DFT results

- Ag8Cu in P-31m, #162, (0001) slab, d_slab = 13.9 Å: HSE03 calculated band gap 0.00 eV
- Ta5Au in Cmmm, #65: HSE06 calculated band gap 0.00 eV
- Mg2Sc6O in Fm-3m, #225, (111) slab, d_slab = 20.8 Å: PBEsol calculated band gap 0.00 eV
- NaMg2AlSe3S in Cm, #8: HSE06 calculated band gap 3.71 eV
- molybdenum monoboride in P21/m, #11: LAK calculated band gap 0.00 eV [lab value: MoB (phase not stated): band gap = 0 eV (a metal, no gap)]
- Pd6NiIn5 in Immm, #71, (001) slab, d_slab = 12.9 Å: HSE06 calculated band gap 0.00 eV
- BaAg2BSe4 in I-42m, #121, (100) slab, d_slab = 17.0 Å: PBEsol calculated band gap 0.00 eV
- SrCa4Mg in P4/mmm, #123, (101) slab, d_slab = 11.6 Å: HSE12s calculated band gap 0.00 eV
- SrCaHgAs2 in Cmc21, #36, (110) slab, d_slab = 12.7 Å: SG4 calculated band gap 0.60 eV
- Cd3O2S in Cc, (010) surface, 17.0 Å film: HSE06 calculated band gap 1.50 eV
- Ti7Nb3 in C2/m, #12, (100) slab, d_slab = 13.0 Å: HSEsol calculated band gap 0.00 eV [lab value: bulk Ti7Nb3 (phase not stated): band gap = 0 eV (a metal, no gap)]
- FeCoPd2Mn2Ni2 in P2/m, #10: HSE06 calculated band gap 0.00 eV
- Ca3AuIn3SiGe in P-6, #174: PBEsol calculated band gap 0.00 eV
- Cr3Pd2 in I4/mmm, #139, (110) slab, d_slab = 3.9 Å: LDA calculated band gap 0.00 eV
- Si3Ge2Sn in Cm, #8, (010) slab, 6.0 Å slab, dangling bonds saturated with H: sX-LDA calculated band gap 1.64 eV
- BaZnO2 in P3121: HSE06 calculated band gap 3.98 eV
- La2Fe2Al2C in C2/m, #12, (010) slab, d_slab = 4.2 Å: HSE06 calculated band gap 0.00 eV
- Hf3Pt2NiAl3 in P-62m, #189, (10-10) slab, d_slab = 6.1 Å: optPBE-vdW calculated band gap 0.00 eV
- beta-molybdenum digermanide in I4/mmm, #139: HSE06 calculated band gap 0.00 eV [lab value: MoGe2 (phase not stated): band gap = 0 eV (metallic, no gap)]
- Hf2Zn2Ga in Cmmm, #65, (110) slab, d_slab = 8.0 Å: rev-vdW-DF2 calculated band gap 0.00 eV
- SrPd2Au4 in I4/mmm, #139, (100) slab, d_slab = 10.4 Å: HISS calculated band gap 0.00 eV
- Cs4KH5, (11-20) film, slab thickness of about 9 Å, indexed in the ordered cell, Cs atoms nearest the surface replaced with Li: HSEsol calculated band gap 3.85 eV
- Sr6ZnBi2 in P-62m, #189, (10-10) slab, d_slab = 22.9 Å: HSE06 calculated band gap 0.00 eV
- MnFe3Co in Imm2, #44: HISS calculated band gap 0.00 eV
- Pb2Sn4S3Se3 in P2/m, #10, (110) slab, d_slab = 7.2 Å: HSEsol calculated band gap 0.88 eV
- ScAgHfSe4 in Imma, #74: r2SCAN0 calculated band gap 2.04 eV
- dilead trioxide in P21/c, #14, (001) slab, d_slab = 10.8 Å: HSE06 calculated band gap 2.13 eV
- Cd2Zn4S5Te in P3, #143: B3LYP calculated band gap 2.87 eV
- MgRuIrSn in F-43m, #216: HSE06 calculated band gap 0.00 eV
- Bi2WO6 in Aea2: HSE06 calculated band gap 3.07 eV
- Ti3MoC3 in Cmcm, (001) surface, 10.7 Å film: r²SCAN calculated band gap 0.00 eV
- V3Te2 in I4/mmm, #139, sheet, 1-layer: MS-PBEl calculated band gap 0.00 eV